Simulation summary

We ran PBEsol on rescaled r2SCAN geometries on one P atom captured by the Zr monovacancy in zirconium disilicide [Cmcm] (remark: not checked against measurements) and found that its log10 of the vacancy concentration per host atom required to trap 50% of the P at 100 °C is -35.1, its log10 of the vacancy concentration per host atom required to trap 50% of the P at 400 °C is -19.5 and its log10 of the vacancy concentration per host atom required to trap 50% of the P at 800 °C is -12.3.